Calculated properties

tetragonal ordered CoGa$_{0.75}$Al$_{0.25}$ (space group P4/mmm), (110) slab, 4.0 Å thick film
functional: DFT (PBEsol)
work function φ: 4.8 eV